Mg2NiCu [Fm-3m] was studied in PBEsol, where its elastic constant C44 equals 71.77 GPa and its Poisson's ratio (Hill average) equals 0.309.

La2PdPtGa4Al8 [I4/mmm] was studied in PET-OMat-S (machine-learned potential), where its elastic constant C44 equals 51.27 GPa, its Poisson's ratio (Hill average) equals 0.286, its longitudinal speed of sound in a polycrystal equals 4.942 km/s, its transverse speed of sound in a polycrystal equals 2.704 km/s and its elastic Debye temperature equals 334.5 K.